DFT results

Compound, Space group, Case, Method, Remark, Result
AlPtFeHf, F-43m, "neutral antisite Hf on the Al sublattice, 32-atom simulation cell", DFT-PBEsol, -, D(E) averaged from about 0.4 eV below to about 0.4 eV above EF 0.494 states/eV per atom; spin polarization near the Fermi level 36.35 %; total magnetization of the cell 8.921 Bohr magnetons; largest atomic spin magnetic moment 1.235 Bohr magnetons
MoWO6, Pm, "freestanding sheet, 2L", DFT (LDA), doubtful, electron affinity 7.22 eV
CdPb4Se2Te3, Cm, -, DFT-HSE06, -, calculated largest spacing between adjacent energy levels near the Fermi level 1.012 eV; calculated HOMO-LUMO gap 1.012 eV
V6HfP4, P-6m2, "neutral antisite vanadium on the P sublattice (9-fold site), 33-atom simulation cell", HSEsol, -, D(E) averaged from about 0.4 eV below to about 0.4 eV above EF 0.599 states/eV per atom
ZrSc2N2(11-20), R-3m, 8.0-Å-thick slab, DFT-HSE06, -, D(E) averaged from about 0.2 eV below to about 0.2 eV above EF 0.525 states/eV per atom
CaSiN2(110), I-42d, 5.5-Å-thick slab, DFT-PBEsol, -, electron affinity 1.94 eV
InCaO2Cl, C2/m, -, DFT-PBEsol, without LO-TO splitting, top zone-centre optical mode 575 1/cm
Ni2CoTa(100), I-4m2, 9.1-Å-thick slab, DFT-PBEsol, -, work function Φ 4.56 eV